Computed values

* tetragonal CrVO5 (No. 85): r2SCAN+U+rVV10 enthalpy of formation -1.95 eV per atom
* triclinic SnV3O9 (No. 2), temperature: 300: Boltzmann equation in the hybrid HSE06 mean phonon Γ/ω (HSE06, 300 K) 2.1 %, relative coherence contribution to the lattice thermal conductivity at room temperature (BTE, HSE06) 10.28 %
* cubic Ga3AlSb4 (No. 215), start: HSE06, carriers: holes: G0W0@HSE06 G₀W₀ quasiparticle hole mass in the direction of smallest mass 0.31 mₑ, G0W0 hole effective mass along the heaviest direction 0.31 mₑ, assured hole density-of-states effective mass (G0W0) 0.50 mₑ, G0W0 Fermi surface complexity factor for holes 2.0, assured hole complexity factor (G0W0) 2.0
* rhombohedral ZnInPS (No. 160): AMSET without the carriers' screening of phonons (r2SCAN's bands fitted to HSE06's, with spin-orbit coupling) fraction of hole scattering due to polar phonons in the pure crystal at 600 K 94 %, thermoelectric power factor (PF) anisotropy ratio, best/worst axis, with hole doping optimized for the best axis (AMSET, T = 600 K) 19.1, p-type PF_max (AMSET, best axis, 600 K) 21.1 μW/(cm K²), electrical conductivity σ computed with AMSET for 10¹⁹ cm⁻³ hole doping at 600 K 30 S/cm, AMSET carrier mobility at a p-type doping level of 10¹⁹ cm⁻³ and T = 600 K 19 cm² V⁻¹ s⁻¹
* tetragonal MnSnO4 (No. 109), temperature: 300: DFT (r2SCAN) four-phonon scattering fraction for heat-carrying modes at room temperature from the Boltzmann transport equation with r2SCAN 2.9 %, Λ at κ_cum/κL = 0.5 (r2SCAN phonon BTE, 300 K) 65.5 nm
* chalcopyrite ZnSnAs2 (No. 122), temperature: 300: DFT (r2SCAN) lattice contribution to the c-axis thermal conductivity at room temperature from Boltzmann transport theory at the r2SCAN level 18.09 W/mK; vs experiment: thermal conductivity 15 W/(m K) (chalcopyrite, 300 K)
* cubic Dy3SnC (No. 221): DFT (r2SCAN) (remark: 4f moments left out) net magnetization 0.00 μ_B/atom
* monoclinic Li6In3Sn (No. 11), (100) slab: DFT (r2SCAN) vacuum work function 3.10 eV
* tetragonal zircon BiVO4: hybrid DFT (HSE06) enthalpy of formation -1.97 eV per atom
* NiPd2Te2 (Ibam): r2SCAN+rVV10 net magnetization 0.00 μ_B/atom
* Y2AuAl (Amm2): DFT (r2SCAN) density 6.85 g/cm³, cohesive energy per atom 4.51 eV per atom, D(EF) 0.69 per eV per atom
* triclinic Zr15VO32 (No. 1): r2SCAN+U bulk modulus B 202 GPa
* tetragonal Tl2BaSnTe4 (No. 121): DFT (r2SCAN) net magnetization 0.00 μ_B/atom
* trigonal Ti4Hg2ON (No. 164): DFT (r2SCAN) net magnetization 0.00 μ_B/atom
* MnIrBr6 (R-3), temperature: 300: DFT (r2SCAN) four-phonon scattering fraction for heat-carrying modes at room temperature from the Boltzmann transport equation with r2SCAN 7.0 %, Λ at κ_cum/κL = 0.5 (r2SCAN phonon BTE, 300 K) 14.1 nm
* chalcostibite CuSbS2 (Pnma): r2SCAN+rVV10 energy per unit area required to peel a layer from the bulk 46.4 meV Å⁻²
* cubic Hf3InN (No. 221): r2SCAN, from the optical spectrum plasma frequency of the Drude term 2.42 eV
* cubic In3GaSb4 (No. 215): r2SCAN+rVV10 atomic volume 31.5 Å^3/atom
* Ba3V2O8 (R-3m): hybrid DFT (HSE06) computed smallest direct gap 5.55 eV; vs experiment: optical gap 4.0 eV (rhombohedral, fundamental absorption boundary, optical absorption)
* tetragonal MgInGaTe4 (No. 82), temperature: 300, mass of: Mg, mass: 114.8: Boltzmann equation in r2SCAN, with Mg's mass set to 114.8 relative coherence contribution to the lattice thermal conductivity at room temperature (BTE, r2SCAN, one element's mass changed) 1.00 %, r2SCAN BTE 4ph share of heat-carrying phonon scattering at room temperature with mass substitution on one element 9.0 %, phonon MFP at 50% κL accumulation at room temperature from the r2SCAN BTE with the atomic mass of one element modified 68.0 nm, BTE-calculated LTC along the a axis at room temperature using r2SCAN with one element assigned a different mass 4.45 W/mK, r2SCAN lattice thermal conductivity κ_lat in the b direction at room temperature from the Boltzmann transport equation with one element's mass altered 4.45 W/mK, lattice thermal conductivity along the c axis at room temperature (BTE, r2SCAN, one element's mass modified) 2.64 W/mK
* Fe7Al (Im-3m): r2SCAN+DMFT at 600 K with a fixed double counting, paramagnetic, from the conductivity under 0.5 eV effective plasma frequency ωp from the DMFT optical spectral weight below 0.5 eV 4.71 eV
* LiGaCl4 (P21/c), (011) surface: DFT (r2SCAN) ionisation energy 8.26 eV
* tetragonal Ga2SbSe4 (No. 126), temperature: 900, bands: hse06, carriers: holes, doping: 19: AMSET without the carriers' screening of phonons (r2SCAN's bands fitted to HSE06's, with spin-orbit coupling) thermoelectric power from AMSET for 10¹⁹ holes/cm³ at 900 K 539 μV K⁻¹, (S²σ)_max for hole doping (AMSET, T = 900 K) 2.9 μW/(cm K²), p-type PF_max (AMSET, best axis, 900 K) 3.5 μW/(cm K²), thermoelectric power factor (PF) anisotropy ratio, best/worst axis, with hole doping optimized for the best axis (AMSET, T = 900 K) 1.9, maximum p-type thermoelectric figure of merit at 900 K (assumed κL) 0.23
* tetragonal Pr2Ti2O5S2 (No. 139): r2SCANh (remark: without LO-TO splitting) maximum zone-center phonon frequency (no LO-TO splitting) 906 cm⁻¹